Task: estimate the HSE06 result for a neutral P interstitial in Ta2BP (space group P63/mmc) (32-atom cell).
Answer: DOS within ~0.4 eV of EF 0.241 states/eV per atom

Task: estimate the r2SCAN+SOC result for the neutral N vacancy (V_N) in Mo2TaCN2 (space group P-6m2) (periodic cell with 24 atoms).
Answer: DOS within ~0.4 eV of EF 0.343 states/eV per atom

Q: What does r2SCAN+D3(BJ) give for ordered TiIrSi0.5Ge0.5 (space group Pmn2_1)?
A: The DOS within ~0.4 eV of EF is 0.627 states/eV per atom.

Q: What does LDA give for the neutral Sc vacancy (V_Sc) (3-fold site) in Sc3C2 (space group P-3m1) (periodic cell with 35 atoms)?
A: The DOS within ~0.4 eV of EF is 0.459 states/eV per atom.

Q: What does r2SCAN give for Pb on the Sr site (Pb_Sr) in TaSr6O8 (space group Fm-3m) (1/12 substitution)?
A: The DOS within ~0.4 eV of EF is 0.054 states/eV per atom.

Q: What does PBEsol give for a neutral Ge-on-P antisite defect (Ge_P) in tetragonal germanium phosphide (periodic cell with 32 atoms)?
A: The DOS within ~0.4 eV of EF is 0.262 states/eV per atom.

Q: What does mBEEF give for a Ni substitutional (Ni_Ta) in tantalum (space group Im-3m) (1/32 substitution) (remark: doubtful)?
A: The DOS within ~0.4 eV of EF is 1.226 states/eV per atom.

Task: estimate the HSE06 result for Sn on the P site (Sn_P) (next to 1 Al and 3 Ga) in ordered Ga3.5Al0.5N3P (space group P3m1) (1/8 substitution).
Answer: DOS within ~0.4 eV of EF 0.053 states/eV per atom

Task: estimate the rev-vdW-DF2 result for Rh on the Nb site (Rh_Nb) in CuAu-type IrNb (Rh doping level: 6.25%).
Answer: DOS within ~0.4 eV of EF 0.764 states/eV per atom

Q: What does HSE06 give for the neutral Ti vacancy (V_Ti) (next to 3 N) in GaTi3CN (space group P-3m1) (periodic cell with 48 atoms)?
A: The DOS within ~0.4 eV of EF is 0.275 states/eV per atom.

Task: estimate the HSE06 result for a neutral Ga-on-Sn antisite defect (Ga_Sn) in SnGaCu2La (space group P4/nmm) (periodic cell with 30 atoms).
Answer: DOS within ~0.4 eV of EF 0.374 states/eV per atom

Q: What does r2SCAN give for ordered RhAs0.5Sb0.5 (space group P2_1/c)?
A: The DOS within ~0.4 eV of EF is 0.447 states/eV per atom.

Q: What does r2SCAN give for O on the B site (O_B) in AlB2-type ytterbium diboride (1/36 substitution) (remark: doubtful)?
A: The DOS within ~0.4 eV of EF is 3.054 states/eV per atom.

Task: estimate the LDA result for Al substituting for Ge (9-fold site) in Ca5Ge3 (space group I4/mcm) (1 in 12).
Answer: DOS within ~0.4 eV of EF 0.485 states/eV per atom

Task: estimate the LDA result for L10 AuCu (space group P4/mmm).
Answer: DOS within ~0.4 eV of EF 0.284 states/eV per atom

Task: estimate the PBEsol result for the neutral Cu vacancy (V_Cu) (10-fold site) in Cu8Ni4Y (space group C2/m) (periodic cell with 26 atoms).
Answer: DOS within ~0.4 eV of EF 0.659 states/eV per atom